low-k organosilicate glass (SiCOH) with a 1:3 CH3:Si ratio (Si<sub>30</sub>C<sub>10</sub>O<sub>55</sub>H<sub>30</sub> supercell), reaction Si-CH3 + H2S → Si-SH + CH4 of one molecule with one Si-CH3 bond, at one 1.84 Å Si–C linkage selected for a low-energy saddle point, target Si bonded to 3 O and 1 C, leaving C to 3 H and 1 Si, with Si–C–X angles of 109°, 111° and 112° / r2SCAN on r2SCAN+rVV10 geometries (remark: not checked against measurements; the glass is a bond-switching model) / E(pre-reaction complex) − E(empty glass) − E(free molecule): -0.21 eV
a single Fe adatom on bare TaC(100) / transition-state theory on rev-vdW-DF2 with r2SCAN+rVV10's prefactor (remark: the same calculation in r2SCAN+rVV10 missed its lab check on barriers) / jump rate per path along the easiest diffusion direction at 25 °C: 3.3e+07 s⁻¹ / jump rate per path along the easiest diffusion direction at 100 °C: 2.7e+08 s⁻¹ / jump rate per path along the easiest diffusion direction at 250 °C: 3e+09 s⁻¹ / jump rate per path along the easiest diffusion direction at 400 °C: 1.1e+10 s⁻¹
layered hexagonal (held flat) Zn0.67Mg0.33O with Ca on 8.33% of the cation sites, stress-free, one quasi-random Zn28Mg16Ca4O48 cell / r2SCAN+rVV10 (remark: the same calculation in HSE06 missed its lab check) / calculated energy gap (counting any defect levels): 2.00 eV
first intermediate in the aqueous oxidation of the Ge-Si bond of GeH2(SiH3)-SiH3 (a cluster model of SiGe) by HO2⁻, 4 further explicit waters, etchant at 1 mol/L, multistep oxidation; at this point: with the bond whole / ωB97M-V/SMD//B3LYP-D4 / Ge(central)–Si(leaving) Wiberg index: 0.90 / intrinsic atomic orbital (IAO) charge on the Ge center: -0.01 e / IAO charge on the leaving Si: 0.58 e